Simulation summary

crystal & symmetry & case & functional & remark & result \\
\hline
CsRb3TeHI & #44 & +3% shear strain between [100] and [010] & DFT-r2SCAN & - & E(ε) − E(0) 0.723 meV atom⁻¹; shear stress σs 0.179 GPa \\
TiWPtAl5 & #25 & - & DFT-HSE06 & - & heat of formation -0.46 eV per atom \\
AuTaF6 & #132 & - & DFT-PBEsol & - & calculated Eg^dir 1.626 eV \\
ZrMoZn4 & #216 & -0.5% biaxial strain in the (111) plane & DFT-HSE06 & without LO-TO splitting & highest phonon wavenumber at q = 0 (without LO–TO splitting) 325 1/cm \\
Ag2HgSnS2Se2 & #42 & +1.2% biaxial strain in the (001) plane & DFT (LDA) & - & E(ε) − E(0) 1.021 meV atom⁻¹; average in-plane stress (tensile positive) 0.547 GPa \\
T′-lanthanum cuprate & - & -2.25% biaxial strain in the (100) plane & DFT (LDA) & - & calculated band-gap energy 0.00 eV \\
RbCsZn2P2 & #164 & - & r2SCANh+SOC & - & atomic volume 27.2 A^3/atom \\
strontium hafnate (SrHfO3) & #148 & +1% biaxial strain in the (0001) plane & HSE06+BSE & - & refractive index at 589 nm including excitonic effects 2.007 \\
Na2CdSnSe4 & #82 & - & optB88-vdW & - & atomic volume 31.0 A^3/atom \\
LiI2 & P-1 & - & DFT-PBEsol & - & softest optical mode frequency at q = 0 (negative if unstable) 12.05 1/cm; direction-averaged optical dielectric constant 5.258; long-wavelength index of refraction (isotropic average) 2.293 \\
Sc2MoC2 & #15 & - & DFT-PBEsol & - & θD from the mean sound velocity 624.5 K \\
MoNb3C2N2 & #156 & - & DFT-HSE06 & - & density of electronic states g(E) within roughly 0.2 eV on either side of the Fermi level 0.194 states/eV per atom \\
BaMnWO6 & #149 & +2% uniaxial strain along [11-20], other dimensions held & DFT-PBEsol & without LO-TO splitting & highest phonon wavenumber at q = 0 (without LO–TO splitting) 772 1/cm \\
KNaSbH & #156 & - & DFT-PBEsol & - & direction-averaged optical dielectric constant 6.281; long-wavelength index of refraction (isotropic average) 2.506 \\
Y3CuSnS7 & #173 & - & DFT-r2SCAN & - & softest optical mode frequency at q = 0 (negative if unstable) 46.17 1/cm \\
CuGaSn & #69 & - & BEEF-vdW & - & density of electronic states g(E) within roughly 0.2 eV on either side of the Fermi level 0.396 states/eV per atom \\
BaSrAu2Si4P6 & #6 & - & HISS & - & longitudinal sound velocity vl (polycrystalline) 4.013 km/s; polycrystalline transverse sound velocity 2.206 km/s; θD from the mean sound velocity 257.9 K \\
Sc3S2 & R-3m & +6.75% shear strain between [11-20] and [0001] & DFT-HSE06 & - & calculated band-gap energy 0.00 eV \\
Au3TaSSe3 & #160 & - & DFT-PBEsol & doubtful & static dielectric constant 8.9 \\
Ta2NbGe6 & #21 & - & DFT-PBEsol & - & heat of formation -0.37 eV per atom \\
Ru5IrNi3 & #157 & - & DFT-PBEsol & - & polycrystalline shear modulus in the Voigt-Reuss-Hill approximation 157.8 GPa; E_Hill 402.4 GPa; second-order elastic constant C11 559.1 GPa; second-order elastic constant C12 211.9 GPa; second-order elastic constant C13 144.4 GPa; second-order elastic constant C33 563.6 GPa \\
TaMo6 & #166 & - & OFR2 & - & density of electronic states g(E) within roughly 0.2 eV on either side of the Fermi level 0.499 states/eV per atom \\
ZrGa2Al3 & #115 & - & DFT-r2SCAN & - & density of electronic states g(E) within roughly 0.2 eV on either side of the Fermi level 0.356 states/eV per atom \\
RbKTl2Au4Te4 & C2/m & - & DFT-r2SCAN & without LO-TO splitting & highest phonon wavenumber at q = 0 (without LO–TO splitting) 149 1/cm \\